Computed values

Compound; Space group; System; Method; Remark; Result
CaFeO2; P4/mmm; on the lattice of CaCuO2; r²SCAN; without LO-TO splitting; top zone-centre optical mode 608 1/cm
half-Heusler ScAuPb; -; -; TM; -; volume 23.4 A^3/atom
Zr3Te; P4/mmm, #123; -; MACE-MPA-0 (machine-learned potential); -; volume 24.9 A^3/atom
SrAlSiO4F; C2/c, #15; -; GGA-PBEsol; -; "average electronic part of the relative permittivity 2.978; isotropically averaged refractive index n(λ → ∞) 1.726"
ZrTiTe4; P2/m; -3% uniaxial strain along [001]; HSE03+SOC; doubtful; D(E) averaged from about 0.2 eV below to about 0.2 eV above EF 0.239 states/eV per atom
Sr2MnSnO6; I4/m, #87; (001) in-plane biaxial strain of +1.2%; DD-r2SCANH; -; largest atomic spin magnetic moment 2.881 Bohr magnetons
La3ScS6; P3m1, #156; -; vdW-DF3-opt2; -; E_form -2.19 eV/atom
Sr4ZnTl; P4/mmm, #123; -; AM05; -; volume 36.7 A^3/atom